First-principles data

the layered Ruddlesden-Popper perovskite Sr$_{5}$Ti$_{4}$O$_{13}$ ((001) film clamped to the lattice of SrRuO3, space group Ccc2, the ideal Ruddlesden-Popper cell's axes a ≤ b, single domain at 0 K and fixed strain) was studied in r2SCAN+rVV10 with PBEsol's Born charges and ε∞ (remark: this method missed its lab check; functionals disagree on whether it's polar; the cell is polar, so this may be a frozen ferroelectric's response; its symmetry isn't settled), where its lowest principal static permittivity equals 45.6, its middle principal static permittivity equals 670 and its highest principal static permittivity equals 1420.

Within LDA, rutile TiO$_{2}$ with 2 Sc_Ti and 2 Li_i per 8-f.u. cell (most stable configuration found, fully relaxed cell, C2 symmetry, parent rutile axes a ≤ b, monodomain response at 0 K and fixed strain) (remark: the same calculation in r2SCAN+rVV10 missed its lab check; the cell is polar, so this may be a frozen ferroelectric's response; undoped rutile TiO2 comes out much too soft) is found to have a lowest principal static permittivity of 25.4, a middle principal static permittivity of 59.4 and a highest principal static permittivity of 80.3.